Q: What does r2SCAN give for H at an interstitial site in amorphous In-Hf oxide (In:Hf = 5:1 at. ratio) (H bound to a pair of In atoms at distances of 1.74 and 2.26 Å, q = -1, no O closer to H than the one at 2.51 Å) (remark: a learned potential made the glass; this method's wavenumbers just missed their lab check)?
A: The highest-frequency H vibrational mode (harmonic) is 1719 cm⁻¹ and the QTAIM charge of H is -0.42 e.

Task: estimate the r2SCAN result for a single H substituting for one O in amorphous In–Ti oxide of composition In:Ti = 5:1 (+1 charge state, H coordinated by three In (1.86, 1.93, 2.43 Å) and 2.45 Å from the closest O) (remark: a learned potential made the glass; this method's wavenumbers just missed their lab check).
Answer: highest-frequency H vibrational mode (harmonic) 1547 cm⁻¹ and QTAIM charge of H -0.46 e